Formula, Symmetry, Method, Lowest optical phonon frequency at Γ (imaginary shown as negative) [1/cm]
Ir3Zn, Cmmm, vdW-DF-cx, 57.64